a lone F adatom on bare wurtzite ZnO(10-10) was studied in transition-state theory on PBEsol with r2SCAN+rVV10's prefactor (remark: the same calculation in r2SCAN+rVV10 missed its lab check on barriers), where its rate per path of hopping in the second easiest direction (25 °C) equals 5.3e-17 s⁻¹, its rate per path of hopping in the second easiest direction (100 °C) equals 3.7e-11 s⁻¹, its rate per path of hopping in the second easiest direction (250 °C) equals 0.00017 s⁻¹ and its rate per path of hopping in the second easiest direction (400 °C) equals 0.86 s⁻¹.
Within transition-state theory on RPBE with r2SCAN+rVV10's prefactor, Nb_1 on Cu(110) (remark: the same calculation in r2SCAN+rVV10 missed its lab check on barriers; the adatom is metastable, as it's lower once it enters or rearranges the surface; functionals disagree on its spin) is found to have a rate per path of hopping in the second easiest direction (25 °C) of 4.8e-16 s⁻¹, a rate per path of hopping in the second easiest direction (100 °C) of 1.9e-10 s⁻¹, a rate per path of hopping in the second easiest direction (250 °C) of 0.00047 s⁻¹ and a rate per path of hopping in the second easiest direction (400 °C) of 1.7 s⁻¹.
a single Ta adatom on W(211) was studied in transition-state theory on RPBE with PBEsol's prefactor (remark: the same calculation in r2SCAN+rVV10 missed its lab check on barriers), where its rate per path of hopping in the second easiest direction (25 °C) equals 5.7e-39 s⁻¹, its rate per path of hopping in the second easiest direction (100 °C) equals 8.6e-29 s⁻¹, its rate per path of hopping in the second easiest direction (250 °C) equals 3.4e-17 s⁻¹ and its rate per path of hopping in the second easiest direction (400 °C) equals 9.3e-11 s⁻¹.
Ag_1 on Mo(211) was studied in transition-state theory on r2SCAN+rVV10 (remark: this method missed its lab check on barriers; the slab's magnetism may be an artefact), where its rate per path of hopping in the second easiest direction (25 °C) equals 0.0022 s⁻¹, its rate per path of hopping in the second easiest direction (100 °C) equals 2.1 s⁻¹, its rate per path of hopping in the second easiest direction (250 °C) equals 5400 s⁻¹ and its rate per path of hopping in the second easiest direction (400 °C) equals 410000 s⁻¹.